Calculated properties

vdW-DF3-opt1 gives InCdAg2La (P4/mmm) a formation enthalpy of -0.24 eV/atom.

HSEsol gives SnMg3Se4(100) surface (I-42m) (6.1 Å film) an EA of 4.06 eV.

SevenNet-0 (machine-learned potential) gives Al4NiIrRu4(110) surface (P4mm) (8.3 Å film) a surface energy σ of 2.22 J/m^2.

LDA predicts that Ni_{Ir}× (next to 10 Ir and 2 Ni) in NiIr3 (Pmmm) (32-atom cell, Ir-rich) (remark: doubtful: it includes the strain energy of another functional's geometry) has an E_f of 0.43 eV.

MACE-MPA-0 (machine-learned potential) predicts that Ta_{Ti} in L12 Pd3Ti (1 in 8) has a substitution energy E_sub of 0.99 eV.

r2SCAN gives YMg2Sr(110) surface (P4/mmm) (5.6 Å film) a mean density of states in a window of roughly ±0.2 eV centred on EF of 0.925 states/eV per atom.

rev-vdW-DF2 gives In_{Mo} (site 2 of 2) in ReMo2TaSe8 (Pmm2) (1 in 4) a mean density of states in a window of roughly ±0.4 eV centred on EF of 0.526 states/eV per atom, a total spin magnetic moment of the cell of 0.001 μ_B and a largest single-site spin moment (m_max) of 0.000 μ_B.

LDA predicts that Zn2SrF6(010) surface (C2/m) (4.0 Å film) has an EA of 2.85 eV.

BEEF-vdW gives Cr_{Si} in BC8 silicon (1 in 64) (remark: doubtful: the moment doesn't fit the electron count, so bands are partly filled on this k-mesh) a total spin magnetic moment of the cell of 2.309 μ_B and a largest single-site spin moment (m_max) of 2.519 μ_B.

PBEsol predicts that Au_{Co} in alpha′-FeCo (1 in 16) (remark: doubtful) has a mean density of states in a window of roughly ±0.4 eV centred on EF of 0.874 states/eV per atom.

LDA predicts that Ga2Mg5Ba(010) surface (Immm) (12.2 Å film) (remark: doubtful: it includes the strain energy of another functional's geometry) has a surface energy σ of 0.79 J/m^2.

r2SCAN predicts that NiCo2VSi5(11-20) surface (P3m1) (3.8 Å film) has an E_vac − EF of 4.72 eV.

SOGGA gives Ni2YGe (P6_3/mmc) a calculated Eg of 0.00 eV.

PBEsol gives ordered Cs0.5K0.5IO3 (Pm) a one-third of the trace of the high-frequency dielectric tensor of 3.904 and a polarization-averaged long-wavelength refractive index of 1.976.

r2SCANh predicts that Ca substituting for Ti in LiNbO3-type MgTiO3 (R3c) (1 in 8) has a calculated width of the largest electronic gap close to EF of 2.607 eV, a calculated energy separation between the highest filled and lowest empty states of 1.593 eV, a total spin magnetic moment of the cell of 2 μ_B and a largest single-site spin moment (m_max) of 0.625 μ_B. Experimentally, undoped MgTiO3 (geikielite, R-3) has a band gap of 3.7 eV.

PBEsol gives Mg_{Ga}× in GaPt2Mg (P6_3/mmc) (32-atom cell) a mean density of states in a window of roughly ±0.4 eV centred on EF of 0.397 states/eV per atom.